crystal, space group, case, method, remark, result
GaP, F-43m, "recoiling P atom, bonded to 4 Ga, 144-atom cell at 0 K, kicked along [0.32 -0.48 1], 26° from pointing at a bonded neighbour, on a line that passes 1.0 Å from the Ga atom 2.1 Å ahead, one trajectory after a recoil of 39.1 eV", r2SCAN molecular dynamics, "may be off, as a trajectory didn't conserve energy well", PKA displacement magnitude Δr(t = 433.76 fs) 7.28 Å; PKA displacement magnitude Δr(t = 653.52 fs) 6.64 Å; PKA displacement magnitude Δr(t = 976.95 fs) 6.60 Å; PKA displacement magnitude Δr(t = 1467.4 fs) 6.91 Å
β-Si₃N₄(0001) surface terminated with 6.0 NH₂ and 6.0 NH per nm², -, "band of the antisymmetric N-H stretch of weakly hydrogen-bonded NH2 bonded to Hf and Si (the higher in wavenumber of 2 such; one mode per cell) at the reacting site after the step N-HfCl2(NH2)* + NH3 → N-HfCl(NH2)2* + HCl (earlier: HfCl4 binds at N-H and loses Cl as HCl, then NH3 replaces the grafted group's Cl with NH2, releasing HCl), 1.5 nm² cell", DFT (PBEsol), such values missed their lab check in r2SCAN+rVV10; the product may have lower forms, harmonic normal-mode frequency 3503 cm⁻¹